First-principles data

DFT-r2SCAN gives niobium diffusion by exchange with a vacancy in V<sub>2</sub>AlC (vanadium aluminum carbide) (space group P6<sub>3</sub>/mmc) (replacing aluminum, with an aluminum-site vacancy as its partner) a magnetic moment of Nb at the transition state of 0 μ_B, a relaxation volume at the saddle point of 2.2 Å^3, a minimum Nb-V distance at the transition state of 2.47 Å and a minimum Nb-Al distance at the transition state of 2.58 Å.